Computed values

Within DFT-HSE06, Hf_Zr (14-fold site) in Zr5Al2Sn (space group Fmmm) (1 out of 20) is found to have an electronic density of states near the Fermi level (within about 0.4 eV) of 0.848 states/eV per atom.
CuSi2P3 (space group Cm) was studied in DFT-r2SCAN, where its lattice parameter a equals 6.432 Å, its lattice parameter b equals 11.03 Å and its c equals 3.682 Å.
A film, in (11-20) orientation, of Ba2Pt (~9 Å thick) was studied in vdW-DF3-opt2, where its work function φ equals 2.65 eV.
A 2D slab of Sn2PtSe6 (space group R-3) (1L) was studied in rev-vdW-DF2, where its IP equals 6.29 eV.
Within DFT-HSE06, the (100) surface of CoVO4 (space group C2/m) (11.0 Å thick) is found to have a specific surface energy of 0.90 J/m^2.
The (001) surface of AuSn4Sb (space group C2/c) (5.9 Å thick) was studied in DFT-r2SCAN, where its electronic density of states near the Fermi level (within about 0.2 eV) equals 0.363 states/eV per atom.
The (100) surface of YTiNbIr2 (space group I-4m2) (4.3 Å thick) was studied in DFT-r2SCAN, where its electronic density of states near the Fermi level (within about 0.2 eV) equals 0.805 states/eV per atom.
Tl_Al in Zr2AgAl (space group P4/mmm) (1 out of 8) was studied in DFT-PBEsol, where its substitutional energy equals 0.90 eV.
Within MACE-MPA-0 (machine-learned potential), Pd4Cu (space group Fmmm) is found to have a B_0 of 140 GPa.
Within r2SCAN+D3(BJ)-ATM, Ag2GeTe3 (space group Cmc21) is found to have an E_f of -0.06 eV/atom.
Within DFT-HSE06, Cu_Au in HfAuN (space group R-3m) (1 out of 8) is found to have a calculated ε(lowest unoccupied) − ε(highest occupied) of 0.124 eV.
Ti5In2Sn (space group I4/mmm) was studied in DFT-PBEsol, where its lowest ω_opt(Γ) (< 0 if imaginary) equals 99.29 cm-1.
Within DFT (LDA), the (11-20) surface of BaPdAg2 (space group R-3m) (9.3 Å film) is found to have a work function φ of 3.40 eV.
Within DFT-HSE06, Cd6S5Se (space group Pmmm) is found to have a calculated largest spacing between adjacent energy levels near the Fermi level of 0.899 eV and a calculated ε(lowest unoccupied) − ε(highest occupied) of 0.899 eV.
Within DFT-r2SCAN, Zn substituting for Ir (8-fold site) in Ir2PtNiAl4 (space group P4mm) (1 in 8) is found to have a substitutional energy of 2.26 eV.
Sr3Pd2As3 (space group Cmcm) was studied in DFT-PBEsol, where its B_0 equals 57 GPa.